Simulation summary

| formula | system | functional | smallest bond length d(Hf–O) [angstrom] | maximum Hf–O bond length [angstrom] | r(Hf_surf–F_ads) [angstrom] |
|---|---|---|---|---|---|
| hydroxylated monoclinic HfO2(-111), with 2.3 terminal OH and 2.3 bridging OH per nm² | surface Hf atom (bonded to 6 O, and to F of the adsorbate; 1.9 Å below the adsorbate-free surface's top heavy atom; one of 2 alike) beside intact adsorbed octafluorocyclobutane, coverage 0.76 per nm² | r²SCAN+rVV10 | 1.98 | 2.24 | 2.70 |